Q: What does r2SCAN+rVV10 on rescaled r2SCAN geometries give for N diffusing interstitially in Al₃Ru₂ (No. 139) (remark: not checked against measurements; reaching this path from the most stable site may cost more)?
A: The activation barrier for 3D migration neglecting zero-point vibrational energy is 2.62 eV and the migration energy E_m for three-dimensional diffusion including r2SCAN ZPE is 2.59 eV.

Q: What does PBEsol on rescaled r2SCAN geometries give for O diffusing interstitially in tantalum heminitride (No. 162) (remark: not checked against measurements)?
A: The activation barrier for 3D migration neglecting zero-point vibrational energy is 2.17 eV and the migration energy E_m for three-dimensional diffusion including r2SCAN ZPE is 2.18 eV.

Task: estimate the DFT (r2SCAN) result for B diffusing interstitially in elemental ruthenium (No. 194) (remark: this method missed its lab check on diffusivities).
Answer: activation barrier for 3D migration neglecting zero-point vibrational energy 1.99 eV and ZPE-corrected migration barrier for 3D diffusion 1.95 eV

Q: What does DFT (r2SCAN) give for H migration by the interstitial mechanism in Ti2CN (I41/amd) (remark: not checked against measurements)?
A: The activation barrier for 3D migration neglecting zero-point vibrational energy is 0.57 eV and the ZPE-corrected migration barrier for 3D diffusion is 0.44 eV.

Q: What does r2SCAN+rVV10 on rescaled r2SCAN geometries give for B diffusing interstitially in nickel monoaluminide (No. 221) (remark: not checked against measurements; one hop wasn't confirmed by a DFT saddle, so a barrier may be higher; a lower path may have been missed)?
A: The activation barrier for 3D migration neglecting zero-point vibrational energy is 0.25 eV and the migration energy E_m for three-dimensional diffusion including r2SCAN ZPE is 0.22 eV.

Q: What does PBEsol on rescaled r2SCAN geometries give for Cl diffusing interstitially in AlIr (No. 221) (remark: not checked against measurements; the real crystal is probably full of vacancies, unlike this ideal one; the small cell strains the interstitial, raising its energy; the small cell strains the saddle, raising its energy)?
A: The activation barrier for 3D migration neglecting zero-point vibrational energy is 0.60 eV and the migration energy E_m for three-dimensional diffusion including r2SCAN ZPE is 0.58 eV.

Q: What does RPBE on rescaled r2SCAN geometries give for C diffusing interstitially in AlOs (No. 221) (remark: not checked against measurements)?
A: The activation barrier for 3D migration neglecting zero-point vibrational energy is 1.60 eV and the migration energy E_m for three-dimensional diffusion including r2SCAN ZPE is 1.58 eV.

Task: estimate the r2SCAN+rVV10 on rescaled r2SCAN geometries result for C diffusing interstitially in titanium (No. 194) (remark: the same calculation in r2SCAN missed its lab check on diffusivities).
Answer: activation barrier for 3D migration neglecting zero-point vibrational energy 2.14 eV and migration energy E_m for three-dimensional diffusion including r2SCAN ZPE 2.10 eV

Q: What does PBEsol on rescaled r2SCAN geometries give for C diffusing interstitially in ruthenium monosilicide (No. 221) (remark: not checked against measurements)?
A: The activation barrier for 3D migration neglecting zero-point vibrational energy is 1.56 eV and the migration energy E_m for three-dimensional diffusion including r2SCAN ZPE is 1.53 eV.

Task: estimate the DFT (r2SCAN) result for P diffusing interstitially in molybdenum (No. 229) (remark: not checked against measurements; the barrier differs much at the rougher settings that chose the path).
Answer: activation barrier for 3D migration neglecting zero-point vibrational energy 0.34 eV and ZPE-corrected migration barrier for 3D diffusion 0.31 eV

Task: estimate the PBEsol on rescaled r2SCAN geometries result for O diffusing interstitially in cobalt monoaluminide (No. 221) (remark: not checked against measurements; run without spin, though r2SCAN would give the crystal moments; the barrier differs much at the rougher settings that chose the path).
Answer: activation barrier for 3D migration neglecting zero-point vibrational energy 0.38 eV and migration energy E_m for three-dimensional diffusion including r2SCAN ZPE 0.38 eV

Q: What does RPBE give for N diffusing interstitially in cobalt metal (No. 194) (FM) (remark: this method missed its lab check on diffusivities)?
A: The activation barrier for 3D migration neglecting zero-point vibrational energy is 1.21 eV and the ZPE-corrected migration barrier for 3D diffusion is 1.19 eV.